{"compound": "a-SiO2 with a surface OH coverage of 4.1 per nm²", "system": "reaction O-H* + MoO2Cl2 → O-MoO2Cl* + HCl at a full inhibitor layer of dichlorodimethylsilane (bound by SiMe2Cl2 + H* → SiC2H6Cl* + HCl; 2.8 per nm²), less one molecule per cell,, 1.45 nm² supercell", "method": "HSE06-D3(BJ)//r2SCAN+rVV10", "remark": "not checked against measurements; one patch of a glass that a learned potential made; the slab has a lower form", "transition-state level, with the zero of energy at the separated reactants [eV]": 0.15, "surface reaction barrier starting from the adsorbed state [eV]": 0.96, "energy change of reaction from isolated reactants to adsorbed products [eV]": -0.35, "energy of the separated products relative to the separated reactants [eV]": -0.18}